Computed values

Calculations on Ce2Mn3Cu9P7 (P-6) with r2SCAN yield a d_NN(Cu–P) of 2.31 Å, a d_NN(Mn–P) of 2.46 Å and a d_NN(Ce–P) of 2.96 Å.
Calculations on rhombohedral Ca₄Pd₂PtAg (R3̄m, no. 166) with r2SCAN yield a free-carrier plasma energy without interband screening of 4.62 eV, a first (lowest) plasmon energy of 9.99 eV, a localized surface plasmon resonance quality factor −ε_1/ε_2 at 633 nm of 1.3, an opaque-surface solar absorptance α_sol of 33 %, a T_lum (film thickness 10 nm) of 43 % and a hyperbolic bandwidth of 0.00 eV.
With r2SCAN, we obtain for La2MgFeC (P4/mmm) a real permittivity ε′ at 633 nm of -1.6 and an imaginary part of the dielectric function at 633 nm of 17.
With r2SCAN, we obtain for monoclinic SrPtGeO₅ (C2/c, no. 15) an electron band mass of 0.87 m0.
With r2SCAN, we obtain for rhombohedral Ca₃ScNi₈ (R3m, no. 160) a heat of formation of -0.19 eV/atom.
With r²SCAN+U+rVV10, we obtain for monoclinic Cu₅MnBr₁₂ (C2/m, no. 12) a Cu 3d PDOS per atom integrated over occupied states of 9.5, a band center ε_3d − E_VBM of occupied Cu states of -3.60 eV, a Mn 3d PDOS per atom integrated over occupied states of 5.2, a band center ε_3d − E_VBM of occupied Mn states of -3.34 eV, a Br 4p PDOS per atom integrated over occupied states of 5.4 and a band center ε_4p − E_VBM of occupied Br states of -2.38 eV.
With r2SCAN, we obtain for cubic ScPtZnAl (F4̄3m, no. 216) (remark: metallic, and in good metals electrons carry most of the heat) a bulk/shear modulus ratio of 3.49, a speed of longitudinal sound waves of 4.62 km/s, a S-wave velocity V_S of 2.11 km/s, an average sound velocity of 2.37 km/s, a Debye temperature T_D of 281 K and a minimum lattice thermal conductivity of 0.78 W/(m K).
With r²SCAN+rVV10, we obtain for monoclinic Sr₂ZnBr₆ (P2₁/c, no. 14) an atomic volume of 28.9 Å³/atom.
With r²SCAN+rVV10, we obtain for monoclinic Mg(O₂)F₂ (C2/m, no. 12) an elastic tensor component C46 of 1.0 GPa.
With r²SCAN+U+rVV10, we obtain for triclinic V₆O₅F₁₉ (P1, no. 1) a heat of formation of -2.72 eV/atom.
Calculations on monoclinic NaPbVO₅ (C2/c, no. 15) with HSE06 yield a calculated smallest direct gap of 2.85 eV, a calculated SOC-corrected band gap of 2.86 eV and a calculated direct band gap with SOC of 2.86 eV.
With r2SCAN, we obtain for Rh3VS4 (P-43m) a d_NN(V–S) of 2.21 Å and a d_NN(Rh–S) of 2.32 Å.